First-principles data

Bi4AsTe3SeBr [Cm] by PBE+D3(BJ) -> theoretical band gap 0.17 eV
ordered Cs0.5Na1.5O [C2/m] by MACE-MPA-0 (machine-learned potential) -> lowest optical phonon at the zone centre (negative if imaginary) 20.90 cm⁻¹